{"formula": "Pt5Ni7", "sg": "Cm", "xc": "DFT-PBEsol", "magnetic moment [μB per atom]": 0.47}
{"formula": "HfMo2CrN4", "sg": "P3m1", "xc": "DFT-PBEsol", "magnetic moment [μB per atom]": 0.16}
{"formula": "CaFeOS", "sg": "P21", "case": "on the lattice of CaFeOSe", "xc": "DFT-PBEsol", "magnetic moment [μB per atom]": 0.00}
{"formula": "Cs2CrClBr5", "sg": "I4mm", "case": "spins ferromagnetic", "xc": "AM05", "magnetic moment [μB per atom]": 0.23}